[HSE06] an O vacancy with added S near the interface of amorphous HfO2 on amorphous In2O3, 0.6 Å into the amorphous In2O3 from interface 1 (remark: one site in one model; a metastable level; the glass itself may hold the carrier; includes a wider rearrangement of the stack; this method missed its lab check): (+3/+2) charge transition level above the VBM of amorphous In₂O₃ = 0.64 eV, (+1/0) charge transition level above the VBM of amorphous In₂O₃ = 1.12 eV
[rev-vdW-DF2] SiHOCH(CH₃)₂ on Si-terminated C54-TiSi₂(111): d_min(Si_ads-Si_surf) = 2.50 angstrom, smallest bond length between Si of the adsorbate and Ti of the surface = 2.54 angstrom, d(C–C) in the adsorbate = 1.52 angstrom, C–O bond distance in the adsorbate = 1.44 angstrom, O–Si bond distance in the adsorbate = 1.65 angstrom, Si–H bond distance in the adsorbate = 1.50 angstrom
[PBEsol ΔSCF on r2SCAN+rVV10 geometries] GaN(10-10) with one NH₂ on each surface Ga atom and one H on each surface N atom, Cl atom (in Cl3Hf; bonded to Hf; accepting an H bond from N; one of 3 alike) of the adsorbed product of the step N-H* + HfCl4 → N-HfCl3* + HCl, surface concentration Γ = 1.01 nm⁻² (remark: its lab check passed, but had no case like this; the product may have lower forms): BE(Cl 2p3/2) relative to E_vac of the surface prior to adsorption (single-line experimental calibration) = 202.75 eV
[r2SCAN] Fe at the coincidence interface of Cu(111) with β-Si3N4(0001), one solute atom per 0.50 nm², matched at 9:1 surface cells, rotated by 0°, Si3N4 strained by -0.3% and -0.3% (remark: not checked against measurements; an idealized interface, with no sites tried inside the Si3N4; the conductor would break within itself first; the fracture surfaces are metastable): ΔE_seg (free surface) for a solute moving from a bulk Cu substitutional site onto the Cu fracture surface, negative if bound = -0.01 eV
[rev-vdW-DF2] B_W defect 1.2 Å beneath the Si-terminated surface of tetragonal WSi₂(112), B moves off-site on relaxation (remark: this method missed its lab check on pure metals; metastable, as a structure with a displaced host atom lies lower): substitution energy of B for W (B referenced to gas-phase BH₃ minus 3/2 H₂, W to solid W) = 2.44 eV, segregation energy relative to the equivalent site 5.1 Å below the surface (negative if this site is favored) = -0.90 eV
[r2SCAN+rVV10] hydroxylated α-Al₂O₃(0001) with a bridging OH density of 15.3 nm⁻², band of the bend of OH bonded to two Al (the highest in wavenumber of 3 such; 5 modes per cell) at the reacting site before the step O-H* + MoCl5 → O-MoCl4* + HCl, simulation cell of 1.4 nm² (remark: such values missed their lab check in r2SCAN+rVV10): lowest harmonic normal-mode frequency within the band = 910 cm^-1, position of the band's highest-lying mode in the harmonic approximation = 956 cm^-1, harmonic vibrational frequency for an electric field normal to the surface = 937 cm^-1, harmonic IR band position for light polarized parallel to the surface = 932 cm^-1
[r2SCAN + Landauer transport] interface between fcc Cu(111) and CsCl-type NiAl(110), layers listed bottom to top, 16:8 commensurate supercell, up to 2.6% strain, close-packed directions misaligned by 10° between successive crystals (remark: this method missed its lab check on sharp joins of pure metals; an idealized interface): area-normalized resistance = 0.405 fΩ m², R̄ (incident from bottom Cu) = 32.6 %, mean R for electrons entering the interface from the upper NiAl = 28.2 %, Landauer–Büttiker conductance per unit area = 0.7500 ×10¹⁵ S/m²
[ωB97M-V//r2SCAN+rVV10 with a CCSD(T) cluster correction] H/Si(100)-(2×1) at one H per dimer atom, reaction Si-H* + SiH4 → Si-SiH3* + H2, supercell area of 1.18 nm² (remark: r2SCAN+rVV10 missed its lab check on barriers): transition-state energy referenced to the reactants at infinite separation = 2.67 eV
[DD-PBE0 on HSE06 geometries] alpha-quartz O₂Si (P3₂21), nearest-neighbor F(O)–As(Si) pair, charge +1, spin 1/2, about C1 symmetry, nucleus: O with 1 Si at 1.66 Å and 1 As at 1.69 Å, 1.69 Å from the atom with the most spin (remark: this charge is never the stable one): ¹⁷O A_iso = -48.7 MHz, uniaxial hyperfine constant b of the oxygen-17 nucleus (A∥ = a + 2b) = -26.5 MHz, quadrupolar coupling constant χ of oxygen-17 = -8.50 MHz, Voronoi atomic spin population ρ = 0.136 electrons
[r2SCAN + T-matrix and Boltzmann transport] 3C-CSi, Ca(Si), charge state -1, 1 unpaired electron, free-carrier scattering neglected, defect concentration 1 × 10²⁰ cm⁻³ (remark: this method missed its lab check on dopants that give free carriers; the defect's scattering is probably a little low; leaves out scattering by the defect's spin or reorientation; may not be converged in the phonon mesh): κL (300 K, defect IFC perturbation only) = 231 W/mK
[a collision-limit estimate on ωB97M(2)//PBE0-D3(BJ) with Lindemann falloff] the gas-phase reaction ZrBr4 → ZrBr3 + Br (remark: not checked against measurements): upper-limit log10 k (k in s⁻¹) at 300 °C with 100 Pa of N₂ as bath gas = -20.1
[r2SCAN+rVV10 on r2SCAN geometries] bare monoclinic HfO2(-111), one impact of a neutral 50 eV Ar atom, incident along the normal, aimed at a point 0.1 Å from the middle of the widest gap between the top atoms, on a line that passes 0.30 Å from O 2.0 Å below the top and 1.78 Å from Hf 1.5 Å below the top, slab at 0 K, at the moment of the greatest force on the projectile (remark: not checked against measurements; one trajectory, not a mean): potential energy referenced to the undisturbed surface and a distant projectile = 21.75 eV